We ran hybrid DFT (HSE06) on cubic FeAgCs2Cl6(110) (10.7-Å-thick slab) (remark: not the ground state) and found that its maximum spin magnetic moment on a single atom is 4.160 μB.